Simulation summary

When Fe at the Si position in 4H-SiC in P6₃mc (4H polytype, charge +2, spin 1, on the hexagonal site of Si, about C3v symmetry, nucleus: C with 1 Fe at 1.91 Å and 3 Si at 1.92 to 1.93 Å, 1.91 Å from the atom with the most spin) is calculated with r²SCAN on HSE06 geometries (remark: may be spin-contaminated), the net unpaired spin inside the atomic Voronoi polyhedron is -0.045 electrons. We ran rev-vdW-DF2 on RhI₃ on the mixed aluminum/rhodium-terminated RhAl (110) surface (remark: some starts fell apart, so it may be short-lived) and found that its adsorption zero-point energy difference, adsorbed minus free state is 0.02 eV, its sum of net atomic Bader charges over the adsorbate is -1.32 e, its work-function difference between the surface with and without the adsorbate, one adsorbate per 1.01 nm² is -0.23 eV and its maximum harmonic vibrational wavenumber of the adsorbate is 173 cm-1. When the gas-phase reaction e + PO(OH)₂ → P(OH)₂ + O⁺ + 2e is calculated with CCSD(T)//ωB97X-D3(BJ) (remark: not checked against measurements), the 0 K thermochemical limit for the reaction is 18.89 eV. When SnO⁺ formation from gas-phase SnOI (e⁻ + SnOI → SnO⁺ + I + 2e⁻) is calculated with B2GP-PLYP-D3(BJ)//ωB97X-D3(BJ) (remark: not checked against measurements), the 0 K thermochemical limit for the reaction is 10.33 eV. When a shorted capacitor of polar (Pca21) Hf0.5Zr0.5O2 (001) between Mo(110) electrodes (8 cation planes thick, ordered alloy, bcc Mo strained to fit the film, abrupt single-domain model, polarization counted from cubic fluorite, polarized from bottom to top, with one O vacancy between cation planes 1 and 2 from the bottom, on a site that is threefold in the bulk, one per 79 Å², neutral cell, planes counted from the interface that the polarization points away from) is calculated with r²SCAN+rVV10 (remark: not checked against measurements), the N(EF) in cation plane 1 is 0.12 per eV per cation, the N(EF) in cation plane 2 is 0.010 per eV per cation, the N(EF) in cation plane 3 is 0.00064 per eV per cation, the N(EF) in cation plane 4 is 4.6e-05 per eV per cation, the N(EF) in cation plane 5 is 5.5e-05 per eV per cation and the N(EF) in cation plane 6 is 0.00066 per eV per cation. When the etch step *Ti + *OH + HCl(g) → *Ti-Cl + H2O(g) (HCl turning OH into H2O) on TiN(111), with a full layer of O in the places of the next N, and H on one O in three (0.93 nm² cell) is calculated with transition-state theory on rev-vdW-DF2//r²SCAN+rVV10 (remark: not checked against measurements; a lower path may exist; a structure isn't fully relaxed; a surface atom is also pulled from its site; the products lie above the transition state), the log10 of the rate per vacant site in s⁻¹ for barrier crossing from the gas phase, 1 Torr and 25 °C is -28.7, the log10 of the rate per vacant site in s⁻¹ for barrier crossing from the gas phase, 1 Torr and 250 °C is -15.1, the log10 of the rate per vacant site in s⁻¹ for barrier crossing from the gas phase, 1 Torr and 600 °C is -7.8, the log10 k (k in s⁻¹) at 25 °C, starting from the adsorbed state is -27.6, the log10 k (k in s⁻¹) at 250 °C, starting from the adsorbed state is -10.2 and the log10 k (k in s⁻¹) at 600 °C, starting from the adsorbed state is -1.0. When the removal of one surface atom as ZnF2(g) on HF-treated amorphous InGaZnO₄ (bare before treatment, 12.0 HF/nm² adsorbed) (1.16 nm² cell) is calculated with rev-vdW-DF2//r²SCAN+rVV10 (remark: not checked against measurements; a rebuilt layer, which a real surface needn't reach; an upper bound; one patch of a glass that a learned potential made), the energy cost of removal at the easiest site found, with any ligands abstracted from the surface is 2.85 eV. When V_Si near the interface of Si₀.₅Ge₀.₅ grown pseudomorphically on Si(001) (7.7 Å into the Si0.5Ge0.5 from interface 1, at a site bonded to 2 Ge + 2 Si) is calculated with HSE06 (remark: one site in one model; this method missed its lab check), the thermodynamic transition level ε(-1/-2) relative to the Si valence band maximum is 1.16 eV and the CTL (-1/-2) depth below the Si CBM is -0.03 eV.